Computed values

formula  space group  method  result
BaHfAs2  R-3m  HSE  C33 135.7 GPa; C44 56.19 GPa; Voigt-Reuss-Hill Poisson ratio ν_VRH 0.239; longitudinal sound velocity v_l (polycrystalline) 4.169 km s⁻¹; transverse wave speed c_T in a polycrystalline solid 2.441 km s⁻¹; θ_D from the mean sound velocity 270.0 K
AlZrSc2C  P4/mmm  GGA-PBEsol  C33 302.1 GPa; C44 82.71 GPa; Drude plasma energy ħω_p averaged over directions 3.161 eV; Drude ħω_p (ab-plane component) 2.912 eV; Drude plasma energy ħω_p along the c axis 3.607 eV; product of resistivity and electron mean free path, averaged over directions 20.48 10⁻¹⁶ Ω m²